DFT (PBEsol) gives ilmenite-type CoMnO₃ (ε_biax = +1.6% in the (0001) plane, all other strains zero) (remark: not the ground state) a DOS within ~0.2 eV of E_F of 0.717 states/eV per atom, a spin polarization near the Fermi level of -67.26 %, a largest local magnetic moment (spin contribution) of 2.797 μ_B and an average in-plane stress (tensile positive) of 7.026 GPa.
DFT (PBE) gives BaSrTiRuO6 in P4mm a DOS within ~0.2 eV of E_F of 0.388 states/eV per atom.
vdW-DF-cx predicts that Cr3Fe3Sn2 in P-6m2 (+2% uniaxial strain along [0001]) has a DOS within ~0.2 eV of E_F of 0.709 states/eV per atom, a spin polarization near the Fermi level of 15.38 % and a largest local magnetic moment (spin contribution) of 2.200 μ_B.
rev-vdW-DF2 gives an atomically thin sheet of WReS₃Se (uniaxial strain of +3% in the sheet plane, transverse to the shortest primitive vector) a DOS within ~0.2 eV of E_F of 0.518 states/eV per atom.
DFT (PBEsol) predicts that the Cu-Pt compound CuPt in P-6m2, no. 187 (remark: doubtful) has a DOS within ~0.2 eV of E_F of 0.422 states/eV per atom.
WC gives B2 nickel monoaluminide (uniaxial strain ε = -0.8% along [001]) a DOS within ~0.2 eV of E_F of 0.421 states/eV per atom and a Fermi velocity averaged over the Fermi surface of 7.317 10⁵ m/s.
BLYP gives Ga₂NP in R3m, no. 160 (under 9 GPa) a DOS within ~0.2 eV of E_F of 0.070 states/eV per atom.
LDA (VWN) gives the Mn-Ag compound MnAg in R-3m, no. 166 (remark: not the ground state) a DOS within ~0.2 eV of E_F of 0.928 states/eV per atom, a Fermi velocity averaged over the Fermi surface of 3.560 10⁵ m/s, a spin polarization near the Fermi level of -58.33 % and a largest local magnetic moment (spin contribution) of 3.396 μ_B.
LDA (VWN) gives TiMoN2 in P3m1 a DOS within ~0.2 eV of E_F of 0.441 states/eV per atom and a Fermi velocity averaged over the Fermi surface of 2.410 10⁵ m/s.
DFT (PBE) gives hafnium niobium chromium nitride (Hf₂Nb₂CrN₅) in I4/mmm, no. 139 a DOS within ~0.2 eV of E_F of 0.440 states/eV per atom, a spin polarization near the Fermi level of 14.25 % and a largest local magnetic moment (spin contribution) of 2.181 μ_B.
optB86b-vdW gives CoNiGeSi in Pmm2, no. 25 ((100) plane strained biaxially by -3%) (remark: doubtful: it relaxed to a cell whose proportions differ from the given one's by over 8%) a DOS within ~0.2 eV of E_F of 0.559 states/eV per atom, a Fermi velocity averaged over the Fermi surface of 3.074 10⁵ m/s, an energy relative to the unstrained structure of 11.92 meV atom⁻¹ and an average in-plane stress (tensile positive) of -5.400 GPa.
DFT-LDA predicts that the Nb-Os-Al compound NbOs₂Al in Fm-3m, no. 225 has a DOS within ~0.2 eV of E_F of 0.108 states/eV per atom.
DFT (PBEsol) predicts that palladium platinum germanide (PdPt₃Ge₄) in Pm, no. 6 (with the lattice vectors of Ni₃PdGe₄) has a DOS within ~0.2 eV of E_F of 0.230 states/eV per atom.
DFT-LDA predicts that δ-TaN in Fm-3m (remark: doubtful) has a DOS within ~0.2 eV of E_F of 0.361 states/eV per atom.
DFT (PBEsol) gives the Ta-V-W compound TaVW₂ in Pmmm, no. 47 a DOS within ~0.2 eV of E_F of 0.882 states/eV per atom, a Fermi velocity averaged over the Fermi surface of 5.085 10⁵ m/s, a G_H of 83.63 GPa, a Young's modulus E in the Hill approximation of 227.2 GPa, a Hill-averaged Poisson ratio of 0.359 and a longitudinal sound speed in the polycrystalline material of 4.860 km/s.
DFT (PBEsol) predicts that gallium aluminum arsenide (GaAlAs₂) in P-3m1, no. 164 has a DOS within ~0.2 eV of E_F of 0.367 states/eV per atom and a Fermi velocity averaged over the Fermi surface of 7.171 10⁵ m/s.